Calculated properties

Crystal; Symmetry; Case; Functional; Remark; Result
Ru single atom on defective free-standing 1H-MoS₂ monolayer with a seven-atom vacancy (1 Mo + its 6 S neighbours); -; -; rev-vdW-DF2 on r2SCAN+rVV10 geometries; "the same calculation in r2SCAN+rVV10 missed its lab check; includes a lasting relaxation of the sheet; the empty opening is metastable"; "binding energy (at its deepest site, against the free atom, positive if bound) 7.62 eV; energy relative to an adatom on the pristine sheet (at its deepest site) -4.43 eV"
single Co atom on free-standing pristine h-BN monolayer; -; -; rev-vdW-DF2 on r2SCAN+rVV10 geometries; the same calculation in r2SCAN+rVV10 missed its lab check; "binding energy (at its deepest site, against the free atom, positive if bound) 0.56 eV; energy relative to the free atom (at the transition state for passing through) 4.08 eV"
single Sn atom on freestanding monolayer 1H-MoS₂ with one Mo and three adjacent S atoms removed from the upper face; -; -; RPBE on r2SCAN+rVV10 geometries; the same calculation in r2SCAN+rVV10 missed its lab check; "binding energy (at its deepest site, against the free atom, positive if bound) 2.58 eV; energy relative to the free atom (at the transition state for passing through) -1.72 eV; energy relative to an adatom on the pristine sheet (at its deepest site) -1.95 eV; energy relative to an adatom on the pristine sheet (at the transition state for passing through) -1.09 eV"
isolated V atom on a suspended pristine 1T-PtS₂ monolayer; -; -; r2SCAN+rVV10; this method missed its lab check; "binding energy (at its deepest site, against the free atom, positive if bound) 4.72 eV; energy relative to the free atom (at the transition state for passing through) -2.79 eV; energy relative to bulk V (at its deepest site) 0.19 eV; energy relative to bulk V (at the transition state for passing through) 2.12 eV"
isolated V atom on a suspended pristine 1T-HfS₂ monolayer; -; -; HSE06+rVV10 on r2SCAN+rVV10 geometries; "the same calculation in r2SCAN+rVV10 missed its lab check; may not be converged"; binding energy (at its deepest site, against the free atom, positive if bound) 2.97 eV
one In atom on free-standing monolayer 1T-HfS2 with one S vacancy in the upper face; -; -; rev-vdW-DF2 on r2SCAN+rVV10 geometries; the same calculation in r2SCAN+rVV10 missed its lab check; "binding energy (at its deepest site, against the free atom, positive if bound) 2.30 eV; energy relative to the free atom (at the transition state for passing through) 1.43 eV; energy relative to an adatom on the pristine sheet (at its deepest site) -0.01 eV; energy relative to an adatom on the pristine sheet (at the transition state for passing through) 3.72 eV"
Ag; Fm3̄m, #225; In-Pt complex formed by replacing two Ag atoms with one In and one Pt, supercell of 108 sites, pair distance 5.03 Å, ideal sites 5.03 Å apart, 2 shared host neighbours; PBEsol on rescaled r2SCAN geometries; "the same calculation in r2SCAN missed its lab check on indium's pairs in Cu and Ag; may not be converged with the k-mesh"; binding energy (positive if they attract) -0.001 eV
lone Ag atom on unsupported monolayer 1H-MoS₂ with one S vacancy on the upper face, under 6% in-plane biaxial tension; -; -; HSE06+rVV10 on r2SCAN+rVV10 geometries; the same calculation in r2SCAN+rVV10 missed its lab check; "binding energy (at its deepest site, against the free atom, positive if bound) 2.78 eV; energy relative to the free atom (at the transition state for passing through) -1.08 eV; energy relative to an adatom on the pristine sheet (at its deepest site) -1.20 eV; energy relative to an adatom on the pristine sheet (at the transition state for passing through) 0.50 eV"
In single atom on pristine 1H-phase MoS₂ monolayer, free-standing; -; -; rev-vdW-DF2 on r2SCAN+rVV10 geometries; the same calculation in r2SCAN+rVV10 missed its lab check; "binding energy (at its deepest site, against the free atom, positive if bound) 1.27 eV; energy relative to the free atom (at the transition state for passing through) 5.68 eV"
Al; Fm-3m; Ru-F pair (Ru on Al's site and F off-centre on a vacant Al site), 108-site supercell, 3.44 Å apart, on lattice sites 4.88 Å apart, sharing 2 host neighbours, F beside 3 Al; PBEsol on rescaled r2SCAN geometries; "the same calculation in r2SCAN missed its lab check on indium's pairs in Cu and Ag; takes r2SCAN's k-mesh correction, which is too large for this functional; may include binding to the vacancy beside F; may not be converged with the k-mesh"; binding energy (positive if they attract) 0.172 eV
one Nb atom on a perfect GaS monolayer without a substrate; -; -; HSE06+rVV10 on r2SCAN+rVV10 geometries; "the same calculation in r2SCAN+rVV10 missed its lab check; a lower state that displaces an atom of the sheet isn't counted"; binding energy (at its deepest site, against the free atom, positive if bound) 3.28 eV
Bi adatom on free-standing 1H-MoS₂ monolayer with a θ = 21.8° 5-7 tilt GB featuring S-S bonds; -; -; HSE06+rVV10 on r2SCAN+rVV10 geometries; the same calculation in r2SCAN+rVV10 missed its lab check; "binding energy (at its deepest site, against the free atom, positive if bound) 1.10 eV; energy relative to the free atom (at the transition state for passing through) 0.96 eV; energy relative to an adatom on the pristine sheet (at its deepest site) -0.73 eV; energy relative to an adatom on the pristine sheet (at the transition state for passing through) 1.33 eV"
single Pd atom on freestanding monolayer 1H-MoS₂ with a V_Mo defect; -; -; RPBE on r2SCAN+rVV10 geometries; the same calculation in r2SCAN+rVV10 missed its lab check; "binding energy (at its deepest site, against the free atom, positive if bound) 4.99 eV; energy relative to the free atom (at the transition state for passing through) -4.66 eV; energy relative to an adatom on the pristine sheet (at its deepest site) -3.47 eV; energy relative to an adatom on the pristine sheet (at the transition state for passing through) -3.13 eV"
one Ag atom adsorbed on 6% biaxially tensile-strained free-standing pristine monolayer 1H-WSe₂; -; -; HSE06+rVV10 on r2SCAN+rVV10 geometries; "the same calculation in r2SCAN+rVV10 missed its lab check; may not be converged"; "binding energy (at its deepest site, against the free atom, positive if bound) 0.88 eV; energy relative to the free atom (at the transition state for passing through) 0.93 eV"
one Au atom on free-standing graphene with a four-atom hole (one C and its three neighbours); -; -; r2SCAN+rVV10; this method missed its lab check; "binding energy (at its deepest site, against the free atom, positive if bound) 2.03 eV; energy relative to bulk Au (at its deepest site) 1.78 eV; energy relative to an adatom on the pristine sheet (at its deepest site) -1.53 eV"
one Ta atom on free-standing monolayer 1T-TiS2 with two S vacancies, one in each face and as close as they can be; -; -; r2SCAN+rVV10; "this method missed its lab check; includes a lasting relaxation of the sheet; the empty opening is metastable; a lower state that displaces an atom of the sheet isn't counted"; "binding energy (at its deepest site, against the free atom, positive if bound) 6.98 eV; energy relative to bulk Ta (at its deepest site) 1.33 eV; energy relative to an adatom on the pristine sheet (at its deepest site) -0.47 eV"